First-principles data

We ran HSE06 on potassium on the gallium site in wurtzite GaN (charge +1, spin 3/2, about Cs symmetry, nucleus: N with 3 Ga at 1.94 to 1.96 Å and 1 K at 2.36 Å, with the most spin, mean of 3 alike) (remark: a state with opposed spins is lower; the ground state is unsure) and found that its l = 1 component of the spin population in the atom's PAW sphere is 0.544 electrons.
We ran HSE06 on C on Al's site next to Y on Al's site in α-Al2O3 (R-3c) (charge 0, spin 1/2, about C1 symmetry, nucleus: O with 4 Al at 1.85 to 1.98 Å, 2.5 Å from the atom with the most spin) and found that its l = 1 component of the spin population in the atom's PAW sphere is 0.016 electrons.